Formula; Symmetry; Theory; Volume [Å³ per atom]
In3Ga2Al2P7; R3m; GGA-PBEsol; 22
Hf3Cu; P4/mmm; HSE06 hybrid DFT; 20